Simulation summary

Crystal; Space group; Case; Theory; Remark; Result
monoclinic HfO2; P21/c; In on Hf's site next to a vacancy of O, on the O site with 3 Hf neighbours at a mean 2.08 Å, net spin 1 μB at charge 0 and 0 μB at charge -1; HSE; "one charge is never the lowest (negative U); one vibration describes it poorly; the host also self-traps holes; such values missed their lab check"; full width at half maximum of the emission band at 0 K for hole capture at charge -1 0.46 eV
beta-Si₃N₄; -; Hg_Si, net magnetization 1 μB (q = -3), 0 μB (q = -4); r²SCAN; "it has rearranged away from the named sites; one charge is never the lowest (negative U); an unsure charge correction; such values missed their lab check"; full width at half maximum of the emission band at 0 K for hole capture at charge -4 0.47 eV
diamond cubic Si; -; Vac_Si–Sn_Si, net magnetization 1 μB (q = +1), 2 μB (q = 0); HISS; "it has rearranged away from the named sites; the spin is unsure; such values missed their lab check"; emission FWHM at 0 K for electron capture in charge state +1 0.09 eV